bixbyite In2O3 (Ia-3), Mo on In's site next to N on O's site, charge +1, spin 1/2, on the In site with 6 O at a mean 2.19 Å, about C1 symmetry, nucleus: In with 5 O at 2.16 to 2.19 Å and 1 N at 2.40 Å, 3.31 Å from the atom with the most spin by HSE06 (remark: the isotropic part lacks core polarization) → Fermi contact hyperfine parameter a of ¹¹⁵In 44.6 MHz, axial hyperfine parameter b for indium-115 (with A∥ = a + 2b) -0.79 MHz